Calculated properties

Within PBE0-D3(BJ)//ωB97X-D3(BJ), the gas-phase dissociative ionization e⁻ + PHF2 → PHF + F⁺ + 2 e⁻ (remark: not checked against measurements) is found to have an Eth (thermochemical, 0 K) of 22.45 eV.

Pca2_1 ZrO2:Ce (12.5% of cation sites) with the dopants placed in successive adjacent cation planes perpendicular to the polar phase's c axis (no applied stress or strain, modeled with a Zr28Ce4O64 cell) was studied in r2SCAN+rVV10, where its mean BEC of Ce equals 5.55 e, its mean BEC of Zr equals 5.44 e and its mean BEC of O equals -2.73 e.

The (S_O + Be_Ga) complex in monoclinic Ga2O3 (charge +3, at a 6-fold site of Ga and a 4-fold site of O, C1 but nearly Cs symmetry, local vibrational mode: the 3rd highest of 3) was studied in PBEsol at r2SCAN's lattice (remark: its lab check passed, but had no case like this; the structure may be metastable in r2SCAN; may lie within the host's longitudinal optical band), where its harmonic frequency equals 847 cm-1.

an isolated system of one neutral carbon atom and one neutral antimony atom (lowest state found, head-on (180° c.m. scattering), c.m. energies) was studied in scalar-relativistic MP2 (remark: not checked against measurements), where its closest-approach distance at 1000 eV equals 0.4299 Å and its closest-approach distance at 3000 eV equals 0.273 Å.